Calculated properties

gaseous InMe2(NiPr2), name: (diisopropylamido)dimethylindium by G0W0@ωB97X-D3(BJ)//ωB97X-D3(BJ) (remark: not checked against measurements) => binding energy of occupied level 20, counted from the highest, with levels of like energy grouped 23.8 eV, binding energy of occupied level 21, counted from the highest, with levels of like energy grouped 24.6 eV, binding energy of occupied level 22, counted from the highest, with levels of like energy grouped 27.0 eV